formula, symmetry, system, theory, remark, result
Ba2Pt2Pd2As3, I-4m2, -, PBEsol, without LO-TO splitting, top optical phonon 229 cm-1
monoclinic TaCu5, C2/m, -, r2SCAN, -, volume 13 Å³/atom
orthorhombic plutonium monosilicide, Pnma, -, PBEsol+SOC, -, "density of states within about 0.2 eV of the Fermi level 3.024 states/eV per atom; largest spin moment on one atom 4.769 μB; largest orbital moment on one atom, in size 2.443 μB"
monoclinic Rb6H4ClF, C2/m, -, PET-MAD-S 1.6 (machine-learned potential), -, lowest optical phonon at the zone centre (negative if imaginary) 41.22 cm⁻¹
tetragonal Mg7MnO8, P4/mmm, -, mBJ, -, largest spin moment on one atom 4.494 μB; median energy of the optical transitions 13.46 eV
NiB4, R-3m, +0.8% biaxial strain in the (0001) plane, r2SCAN, -, "density of states within about 0.2 eV of the Fermi level 0.163 states/eV per atom; energy relative to the unstrained cell 1.257 meV/atom; mean in-plane stress, positive in tension 3.335 GPa"
Hf6CoSe2, P-62m, -, OFR2, -, volume 18 Å³/atom
rhombohedral NaLiCa2Br6, R3, -, r2SCAN, -, energy of formation -2.2 eV/atom